Simulation summary

Within DFT-PBE, rhombohedral InGaO3 [R32] (under biaxial strain of +2.4% in the (0001) plane) is found to have a strain normal to the (0001) plane of -1.995 %.
trigonal ordered Mg0.25Zn0.75S [P3m1] (under biaxial strain of +3% in the (0001) plane) was studied in DFT-PBEsol, where its strain normal to the (0001) plane equals -2.036 %.
Within PBE+D3(BJ), 2H-SnS2 [P-3m1] (-1.6% biaxial strain in the (0001) plane) is found to have a strain normal to the (0001) plane of 1.329 %.
hexagonal MnCoGe [P63/mmc] (under biaxial strain of -2% in the (0001) plane) was studied in DFT-PBEsol, where its strain normal to the (0001) plane equals 1.073 %.
hexagonal CrTaS4 [P-6m2] (under biaxial strain of +4.5% in the (0001) plane) was studied in rev-vdW-DF2, where its strain normal to the (0001) plane equals -1.893 %.
hexagonal FePd [P63/mmc] (under biaxial strain of +2% in the (0001) plane) was studied in DFT-PBEsol, where its strain normal to the (0001) plane equals -1.313 %.
Sn6SiO8 [P63mc] (-1.6% biaxial strain in the (0001) plane) was studied in DFT-PBEsol, where its strain normal to the (0001) plane equals 0.849 %.
Within DFT-PBEsol, rhombohedral GaScAl2O6 [R3] (under biaxial strain of -2.25% in the (0001) plane) is found to have a strain normal to the (0001) plane of 1.679 %.